With r2SCAN, we obtain for aluminum in I4/mmm, no. 139 an interband ε$_2$ at 3 eV of 3.9 and an interband ε$_2$ at 5 eV of 0.94. Calculations on Cu$_5$Zn$_4$ in I4/mmm, no. 139 with r2SCAN yield an interband ε$_2$ at 3 eV of 11 and an interband ε$_2$ at 5 eV of 5.4. Calculations on MgIr$_3$Al$_2$ in P4/mmm, no. 123 with r2SCAN yield an interband ε$_2$ at 0.5 eV of 27, an interband ε$_2$ at 0.75 eV of 18, an interband ε$_2$ at 1 eV of 8.9, an interband ε$_2$ at 1.25 eV of 7.7, an interband ε$_2$ at 1.5 eV of 9.3 and an interband ε$_2$ at 2 eV of 13. Calculations on tetragonal Nb$_4$N$_3$ with r2SCAN yield an interband ε$_2$ at 3 eV of 13 and an interband ε$_2$ at 5 eV of 7.4. Calculations on Au$_8$Ga in I4/mmm, no. 139 with r2SCAN yield an interband ε$_2$ at 3 eV of 8.4 and an interband ε$_2$ at 5 eV of 5.0. With r2SCAN, we obtain for CoIrPd in Pmmn an interband ε$_2$ at 0.5 eV of 121, an interband ε$_2$ at 0.75 eV of 95, an interband ε$_2$ at 1 eV of 77, an interband ε$_2$ at 1.25 eV of 64, an interband ε$_2$ at 1.5 eV of 49 and an interband ε$_2$ at 2 eV of 32. With r2SCAN, we obtain for TiNbFe$_2$ in P4/mmm, no. 123 an interband ε$_2$ at 0.5 eV of 40, an interband ε$_2$ at 0.75 eV of 27, an interband ε$_2$ at 1 eV of 29, an interband ε$_2$ at 1.25 eV of 33, an interband ε$_2$ at 1.5 eV of 29 and an interband ε$_2$ at 2 eV of 21. Calculations on BaCa$_5$Zn$_6$ in Cmmm, no. 65 with r2SCAN yield an interband ε$_2$ at 0.5 eV of 94, an interband ε$_2$ at 0.75 eV of 37, an interband ε$_2$ at 1 eV of 18, an interband ε$_2$ at 1.25 eV of 10, an interband ε$_2$ at 1.5 eV of 7.7 and an interband ε$_2$ at 2 eV of 11. With r2SCAN, we obtain for Ti$_2$NiCu in P4/mmm, no. 123 an interband ε$_2$ at 0.5 eV of 81, an interband ε$_2$ at 0.75 eV of 57, an interband ε$_2$ at 1 eV of 34, an interband ε$_2$ at 1.25 eV of 20, an interband ε$_2$ at 1.5 eV of 14 and an interband ε$_2$ at 2 eV of 9.5. With r2SCAN, we obtain for AgTa$_3$S$_6$ in P6$_3$/mcm, no. 193 an interband ε$_2$ at 3 eV of 7.9 and an interband ε$_2$ at 5 eV of 8.4. With r2SCAN, we obtain for Ca$_2$MgIn in Fm$\bar{3}$m, no. 225 an interband ε$_2$ at 3 eV of 6.5 and an interband ε$_2$ at 5 eV of 2.2. Calculations on LaYAg$_2$As$_4$ in P4mm, no. 99 with r2SCAN yield an interband ε$_2$ at 3 eV of 12 and an interband ε$_2$ at 5 eV of 8.5. With r2SCAN, we obtain for Pd$_8$Au$_2$Al in C2/m, no. 12 an interband ε$_2$ at 0.5 eV of 92, an interband ε$_2$ at 0.75 eV of 70, an interband ε$_2$ at 1 eV of 49, an interband ε$_2$ at 1.25 eV of 37, an interband ε$_2$ at 1.5 eV of 28 and an interband ε$_2$ at 2 eV of 18. With r2SCAN, we obtain for Sr$_2$MgAg$_6$ in P$\bar{3}$m1, no. 164 an interband ε$_2$ at 0.5 eV of 95, an interband ε$_2$ at 0.75 eV of 52, an interband ε$_2$ at 1 eV of 33, an interband ε$_2$ at 1.25 eV of 24, an interband ε$_2$ at 1.5 eV of 18 and an interband ε$_2$ at 2 eV of 8.2. Calculations on Y$_5$ZrP$_6$ in C2/m, no. 12 with r2SCAN yield an interband ε$_2$ at 3 eV of 10 and an interband ε$_2$ at 5 eV of 8.2. With r2SCAN, we obtain for ZrPdSi$_3$ in P2/m, no. 10 an interband ε$_2$ at 0.5 eV of 54, an interband ε$_2$ at 0.75 eV of 54, an interband ε$_2$ at 1 eV of 34, an interband ε$_2$ at 1.25 eV of 28, an interband ε$_2$ at 1.5 eV of 26 and an interband ε$_2$ at 2 eV of 23. Calculations on CoSnAs in P2$_1$/c, no. 14 with r2SCAN yield an interband ε$_2$ at 3 eV of 25 and an interband ε$_2$ at 5 eV of 9.2. With r2SCAN, we obtain for ordered ScSe$_{0.2}$S$_{0.8}$ in R$\bar{3}$m, no. 166 an interband ε$_2$ at 3 eV of 0.68 and an interband ε$_2$ at 5 eV of 5.1. With r2SCAN, we obtain for Hf5In3P in P63/mcm an interband ε$_2$ at 0.5 eV of 46, an interband ε$_2$ at 0.75 eV of 29, an interband ε$_2$ at 1 eV of 30, an interband ε$_2$ at 1.25 eV of 24, an interband ε$_2$ at 1.5 eV of 25 and an interband ε$_2$ at 2 eV of 20. Calculations on NiRu4Al5 in P4/mmm with r2SCAN yield an interband ε$_2$ at 3 eV of 9.2 and an interband ε$_2$ at 5 eV of 6.5. With r2SCAN, we obtain for Mg$_2$IrSi$_2$ in C2/m, no. 12 an interband ε$_2$ at 0.5 eV of 32, an interband ε$_2$ at 0.75 eV of 28, an interband ε$_2$ at 1 eV of 24, an interband ε$_2$ at 1.25 eV of 23, an interband ε$_2$ at 1.5 eV of 18 and an interband ε$_2$ at 2 eV of 15. With r2SCAN, we obtain for Sr3Ag2In4 in C2/m an interband ε$_2$ at 0.5 eV of 39, an interband ε$_2$ at 0.75 eV of 24, an interband ε$_2$ at 1 eV of 18, an interband ε$_2$ at 1.25 eV of 19, an interband ε$_2$ at 1.5 eV of 38 and an interband ε$_2$ at 2 eV of 19. Calculations on Y3Ag3SbS8 in R-3m with r2SCAN yield an interband ε$_2$ at 0.5 eV of 0.27, an interband ε$_2$ at 0.75 eV of 1.1, an interband ε$_2$ at 1 eV of 1.1, an interband ε$_2$ at 1.25 eV of 0.35, an interband ε$_2$ at 1.5 eV of 0.17 and an interband ε$_2$ at 2 eV of 0.36. With r2SCAN, we obtain for LaScAu$_2$Ga$_2$ in P$\bar{3}$m1, no. 164 an interband ε$_2$ at 3 eV of 9.6 and an interband ε$_2$ at 5 eV of 9.9.